Simulation summary

The B_Si-H_i associate in 4H-SiC (4H host, defect with charge 0 and trigonal C3v symmetry) was studied in HSE06 at r2SCAN's lattice, where its H-C bond distance at the defect in the 96-site cell with one k-point equals 1.087 angstrom and its B-H bond distance at the defect in the 96-site cell with one k-point equals 1.566 angstrom. Within RPBE at r2SCAN's lattice, the B_C-H_i associate in cubic diamond (C) (q = 0, point group C1, approximately Cs) is found to have a length of the defect's H-C bond of 1.166 angstrom and a length of the defect's B-H bond of 1.195 angstrom. The C_O-H_i associate in ferroelectric orthorhombic HfO2 (q = -1, 4-coordinate O site, point group C1) was studied in PBEsol at r2SCAN's lattice, where its length of the defect's H-C bond equals 1.117 angstrom.